First-principles data

[r2SCAN+rVV10] one F atom on a suspended h-BN monolayer with a V_B whose 3 rim atoms are O-substituted, at the transition state for passing through (remark: bonds of the sheet break open): harmonic wavenumber of the guest with the sheet held still (highest mode) = 751 cm-1, harmonic wavenumber of the guest with the sheet held still (2nd highest mode) = 305 cm-1, harmonic wavenumber of the guest with the sheet held still (3rd highest mode) = 202 cm-1
[r2SCAN+rVV10] one H atom on freestanding graphene with a 21.8° 5-7 tilt boundary, at the transition state for passing through (remark: bonds of the sheet break open): harmonic wavenumber of the guest with the sheet held still (highest mode) = 2211 cm-1, harmonic wavenumber of the guest with the sheet held still (2nd highest mode) = 1284 cm-1, harmonic wavenumber of the guest with the sheet held still (3rd highest mode, negative if imaginary) = -537 cm-1
[r2SCAN+rVV10] one F atom on free-standing graphene with a trivacancy, where it lands: harmonic wavenumber of the guest with the sheet held still (highest mode) = 767 cm-1, harmonic wavenumber of the guest with the sheet held still (2nd highest mode) = 375 cm-1, harmonic wavenumber of the guest with the sheet held still (3rd highest mode) = 191 cm-1
[r2SCAN+rVV10] one S atom on free-standing monolayer h-BN with a Stone–Wales defect, the relaxed defect's two sides differ, and one is called the upper, where it lands from above (remark: the atom heals the defect): harmonic wavenumber of the guest with the sheet held still (highest mode) = 450 cm-1, harmonic wavenumber of the guest with the sheet held still (2nd highest mode) = 351 cm-1, harmonic wavenumber of the guest with the sheet held still (3rd highest mode) = 205 cm-1
[r2SCAN+rVV10] one HF molecule on free-standing monolayer h-BN with a 13-atom hole (the three rings about one B) whose 9 rim atoms each carry one H, at the transition state for passing through (remark: within the noise): harmonic wavenumber of the guest with the sheet held still (5th highest mode) = 25 cm-1, imaginary wavenumber along the path with the sheet held still = 75 cm-1